Calculated properties

When a Ga atom (with a share of the trapped electrons; neighbours O at 1.89, 1.90 and 1.95 Å; nearest metal Zn at 2.42 Å; 1.75 Å from the defect) at an O vacancy (charge 0; the missing O was bonded to 1 In, 1 Ga and 1 Zn; nearest metals Zn at 1.7 Å, Ga at 1.7 Å, In at 2.5 Å, Ga at 2.6 Å and In at 2.9 Å) in amorphous InGaZnO4 is calculated with LAK on r2SCAN geometries (remark: such values missed their lab check; a learned potential made the glass; includes a lasting rearrangement of the glass; the sign means little, as η is near 1), the quadrupole coupling C_Q of ⁷¹Ga is -17.7 MHz and the field-gradient asymmetry η is 0.96.